crystal; space group; system; theory; remark; result
B4 Co4 Sc1 Y1; No. 123; -; r²SCAN+SOC; -; density of states within about 0.4 eV of the Fermi level 0.407 states/eV per atom
hexagonal FeTe(11-20); No. 194; t_film = 4.0 Å; GGA-PBEsol; -; "density of states within about 0.4 eV of the Fermi level 1.524 states/eV per atom; spin polarisation near the Fermi level -41.26 %; largest spin moment on one atom 1.523 μB"
Se4 Ta1 W1; -; two-dimensional crystal; GGA-PBE; -; density of states within about 0.4 eV of the Fermi level 0.483 states/eV per atom
Al1 As1 Ga1 N1; No. 156; neutral interstitial H atom, supercell of 36 atoms; r²SCAN+SOC; -; density of states within about 0.4 eV of the Fermi level 0.116 states/eV per atom
Se2 Ta1 Te2 W1; No. 156; Bi at the Se position (next to 3 W), 1 out of 8; rev-vdW-DF2; doubtful; density of states within about 0.4 eV of the Fermi level 0.528 states/eV per atom
Ti2CSn MAX phase; P63/mmc; under +1.6% of biaxial strain in the (0001) plane (on the ordered crystal's own axes); revPBE; -; density of states within about 0.4 eV of the Fermi level 0.480 states/eV per atom
Pt10GaAlP2; Pmmm; neutral Pt vacancy (site 2 of 4), 28-atom cell; GGA-PBEsol; -; density of states within about 0.4 eV of the Fermi level 0.235 states/eV per atom
Al5 Mo1; No. 182; Si at the Al position (site 2 of 3), 1 out of 30; SCAN; -; density of states within about 0.4 eV of the Fermi level 0.212 states/eV per atom